Computed values

Formula & Space group & Case & experiment & Theory & Remark & Result \\
\hline
C₂GeSi₅ & R3m & - & - & PET-OMat-S (machine-learned potential) & - & cell volume per atom 15 Å3/atom \\
HfO₆SiTa & Imm2 & - & - & r2SCAN & - & enthalpy of formation -2.7 eV atom⁻¹ \\
Cd₄SeTe₃ & P4/mmm & - & - & PET-OMat-S (machine-learned potential) & - & cell volume per atom 28 Å3/atom \\
Co₁₁Ti₅ & P4mm & ε_biax = -0.8% in the (100) plane & - & PBEsol & - & cell volume per atom 11 Å3/atom \\
VPO3 & R3m & - & - & CHGNet 0.3.0 (machine-learned potential) & not the ground state; doubtful: it relaxed to a cell whose proportions differ from the given one's by over 8% & elastic stiffness coefficient c11 87.47 GPa; elastic stiffness coefficient c12 66.95 GPa; elastic stiffness coefficient c13 33.83 GPa; elastic stiffness coefficient c33 65.65 GPa; elastic stiffness coefficient c44 -2.40 GPa; ω_max(Γ) of the simulation cell 725.9 cm⁻¹ \\
F₄K₃Rb & Cmmm & - & - & LDA & doubtful & hole effective mass (harmonic mean over directions) 2.669 m_0 \\
breithauptite (NiSb) & P63/mmc & - & formation enthalpy = -20 kcal/mol, or -0.434 eV/atom (298 K) & MACE-MPA-0 (machine-learned potential) & - & enthalpy of formation -0.3 eV atom⁻¹ \\
CoGa₄Th & Cmcm & uniaxial strain ∥ [001]: -1.5% & - & PBEsol & - & strain energy 1.296 meV/atom; uniaxial stress (+ tensile, − compressive) -1.728 GPa \\